Calculated properties

crystal & symmetry & case & theory & thermopower at 600 K for a doping level of 1e+18 cm⁻³ [uV/K] & thermopower at 600 K for a doping level of 1e+19 cm⁻³ [uV/K] & thermopower at 600 K for a doping level of 1e+20 cm⁻³ [uV/K] & thermopower at 600 K for a doping level of 1e+21 cm⁻³ [uV/K] \\
\hline
Pt3Sc2Si2 & No. 55 & electrons & HSE06 + spin-orbit coupling & 22 & 22 & 20 & -11 \\